Computed values

When ordered Mo2Sn0.5Ge0.5C (space group P-6m2) is calculated with GGA-PBEsol, the electron-phonon resistivity at 300 K is 39 μΩ-cm.
We ran SevenNet-0+D3(BJ) (machine-learned potential) on BaCu2O2 (space group I41/amd) (+6.75% shear strain between [001] and [100]) and found that its strain energy per atom is 4.698 meV atom⁻¹ and its shear component of the stress tensor is 1.381 GPa.
When CaCuGeSi2 (space group I4mm) is calculated with r²SCAN, the formation energy from the elements is -0.2 eV per atom.
When KRbLaSbSe4 (space group P2/m) is calculated with LDA, the reciprocal of the direction-averaged inverse hole effective mass is 0.679 mₑ.
We ran HISS+SOC on hafnium germanate (space group Pmn21) and found that its calculated energy gap is 5.0 eV.
We ran LAK on LaNi4Al (space group Cmmm) (remark: doubtful: it includes the strain energy of another functional's geometry) and found that its formation energy from the elements is -0.3 eV per atom. In experiments on LaNi4Al (P6/mmm), the formation enthalpy is -0.424 eV/atom (aluminum solution calorimetry).
When ordered AlAs0.25Sb0.75 (space group P-4m2) (-2% uniaxial strain along [100]) is calculated with TPSS, the volume per atom is 28 Å³/atom.
When La2BiSb2 (space group Immm) is calculated with TM, the electronic density of states near the Fermi level (within about 0.2 eV) is 0.562 states/eV per atom.
We ran r²SCAN on PtPdCo2 (space group Cmmm) and found that its magnetization M is 1.2 Bohr magnetons per atom.
We ran r²SCAN+SOC on LuYBi2 (space group C2/m) and found that its electronic density of states near the Fermi level (within about 0.4 eV) is 0.153 states/eV per atom.
When CaAgP (space group P63/mmc) is calculated with GGA-PBEsol, the shear modulus (VRH average) is 39.39 GPa, the modulus of elasticity (Hill average) is 99.46 GPa, the ν_VRH is 0.263, the aggregate compressional wave velocity V_P is 4.995 km/s, the transverse sound velocity v_t of the polycrystalline aggregate is 2.834 km/s and the Debye temperature from elastic constants is 344.5 K.
When Sc2ZrIn (space group P4/mmm) is calculated with HSE12s, the volume per atom is 23 Å³/atom.
We ran r²SCAN on LaAuSi (space group Pmmm) and found that its λ_ep is 0.396 and its electron MFP at 300 K is 7.808 nm.
We ran HSE06+D3(BJ) on H2InBr5 (space group P1) and found that its ω_max(Γ) of the simulation cell is 2438 1/cm.
We ran AM05 on AgSn (space group P4/nmm) and found that its formation energy from the elements is 0.0 eV per atom.
We ran HLE16 on AuZrPO5 (space group C2/c) and found that its CBM effective mass is 1.57 mₑ.
When InAl3NSb3 (space group R3m) is calculated with mBEEF, the electronic density of states near the Fermi level (within about 0.2 eV) is 0.301 states/eV per atom.
When W2Co3Cu (space group R-3m) (on the lattice of Nb2Co3Cu) is calculated with AM05, the magnetization M is 0.3 Bohr magnetons per atom.
We ran PET-MAD-S 1.6 (machine-learned potential) on In2AlP2Bi (space group P-3m1) (remark: without LO-TO splitting) and found that its highest phonon wavenumber at q = 0 (without LO–TO splitting) is 275 1/cm.
We ran GGA-PBEsol on MgLu2RhO6 (space group R-3) and found that its K_0 is 120 GPa.
When W2NbC2Si (space group Amm2) is calculated with GGA-PBEsol, the formation energy from the elements is -0.1 eV per atom.
When CuVO3 (space group Cmcm) is calculated with r²SCAN (remark: without LO-TO splitting), the highest phonon wavenumber at q = 0 (without LO–TO splitting) is 990 1/cm.
When NiY2GeO6 (space group R-3) is calculated with PBEsol+SOC, the calculated energy gap is 1.2 eV.
When Ag2MgGeSeTe3 (space group Cm) is calculated with GGA-PBEsol, the formation energy from the elements is -0.3 eV per atom.